crystal, space group, theory, result
KY2CuS4, Cmcm, GGA-PBE, magnetization M 0.0 Bohr magnetons per atom
Na4Tl3FeO8, C2/m, r2SCAN+U, volume per atom 13 Å^3/atom